Crystal & Space group & experiment & Functional & Remark & Result \\
\hline
Ca$_3$Mo$_2$O$_7$ & #36 & - & r²SCAN & - & maximum magnetic moment on an individual atom 0.87 μB; volume magnetization μ$_{0M}$ 0.00 T; energy gain of the FM state over the most stable alternative spin configuration -117 meV per magnetic atom \\
LuMn$_2$Ga$_2$C & #123 & - & r²SCAN & - & maximum magnetic moment on an individual atom 2.73 μB; volume magnetization μ$_{0M}$ 0.00 T; unsigned degree of spin polarisation at E$_F$ 0.00 %; energy gain of the FM state over the most stable alternative spin configuration -44 meV per magnetic atom \\
BaMgCrF$_7$ & #14 & - & r2SCAN+U & the magnetic order is undecided & maximum magnetic moment on an individual atom 2.37 μB; volume magnetization μ$_{0M}$ 0.27 T; energy gain of the FM state over the most stable alternative spin configuration 0.0 meV per magnetic atom \\
In3CrF6 & Pnnm & - & r2SCAN+U & the magnetic order is undecided & maximum magnetic moment on an individual atom 2.41 μB; volume magnetization μ$_{0M}$ 0.20 T; energy gain of the FM state over the most stable alternative spin configuration 0.0 meV per magnetic atom \\
BaFe$_2$O$_4$ & #36 & ordered moment = 4.58 μB (for Fe) & r²SCAN & - & maximum magnetic moment on an individual atom 3.48 μB; volume magnetization μ$_{0M}$ 0.00 T; energy gain of the FM state over the most stable alternative spin configuration -452 meV per magnetic atom \\
Ca5Ga2N4 & Cmce & - & r²SCAN & the magnetic order is undecided & maximum magnetic moment on an individual atom 0.04 μB; volume magnetization μ$_{0M}$ 0.04 T; unsigned degree of spin polarisation at E$_F$ 69 % \\
Cu$_6$Mn$_9$O$_{20}$ & #8 & - & r2SCAN+U+rVV10 & the magnetic order is undecided & maximum magnetic moment on an individual atom 3.44 μB; volume magnetization μ$_{0M}$ 0.94 T; unsigned degree of spin polarisation at E$_F$ 100 %; energy gain of the FM state over the most stable alternative spin configuration -11 meV per magnetic atom \\
SrMn$_4$O$_8$ & #14 & - & HSE06 & the magnetic order is undecided & maximum magnetic moment on an individual atom 3.24 μB; volume magnetization μ$_{0M}$ 0.00 T; energy gain of the FM state over the most stable alternative spin configuration -23 meV per magnetic atom \\
HfTi$_2$MnCo$_8$ & #160 & - & r²SCAN & - & maximum magnetic moment on an individual atom 3.75 μB; volume magnetization μ$_{0M}$ 1.01 T; unsigned degree of spin polarisation at E$_F$ 39 %; energy gain of the FM state over the most stable alternative spin configuration 36 meV per magnetic atom \\
Mn$_2$FeTaO$_6$ & #146 & - & r2SCAN+U & - & maximum magnetic moment on an individual atom 4.15 μB; volume magnetization μ$_{0M}$ 0.51 T; energy gain of the FM state over the most stable alternative spin configuration -114 meV per magnetic atom \\
CaCu2V2O8 & P21/c & - & r2SCAN+U & the magnetic order is undecided & maximum magnetic moment on an individual atom 0.71 μB; volume magnetization μ$_{0M}$ 0.00 T; energy gain of the FM state over the most stable alternative spin configuration -1.3 meV per magnetic atom \\
ZnV3O7 & Pnma & - & r2SCAN+U & - & maximum magnetic moment on an individual atom 0.73 μB; volume magnetization μ$_{0M}$ 0.26 T; energy gain of the FM state over the most stable alternative spin configuration 0.8 meV per magnetic atom \\